Simulation summary

We ran DFT (r2SCAN) on RbAlO2 [Fd-3m] and found that its bulk modulus B is 101 GPa. We ran DFT (r2SCAN) on WIr8 [I4/mmm] and found that its bulk modulus B is 372 GPa. We ran r2SCAN+U on ScTiV2O6 [R3] and found that its bulk modulus B is 202 GPa. We ran DFT (r2SCAN) on Li2Ti6O13 [C2/m] and found that its bulk modulus B is 141 GPa. When Hf2Fe3Al [P63/mmc] is calculated with DFT (r2SCAN), the bulk modulus B is 144 GPa. When V12Pt3Al [Pmmm] is calculated with DFT (r2SCAN), the bulk modulus B is 199 GPa. We ran DFT (r2SCAN) on SrNiZnGa [R3m] and found that its bulk modulus B is 62 GPa. When Zr6PtGa [Pm-3] is calculated with DFT (r2SCAN), the bulk modulus B is 117 GPa.